Calculated properties

An Ir substitutional on Hf in monoclinic HfO2 [P21/c] (charge state -1) was studied in r²SCAN, where its Hf Bader charge averaged over 2 atoms located 3.3 Å from the center of the defect equals 2.65 e, its Bader atomic charge at a single Hf site (distance to defect centre: 3.4 Å) equals 2.65 e, its Bader atomic charge at a single O site (distance to defect centre: 3.4 Å) equals -1.30 e, its Hf Bader charge averaged over 2 atoms located 3.6 Å from the center of the defect equals 2.65 e, its Bader atomic charge at a single O site (distance to defect centre: 3.6 Å) equals -1.29 e and its Hf Bader charge averaged over 2 atoms located 3.8 Å from the center of the defect equals 2.63 e.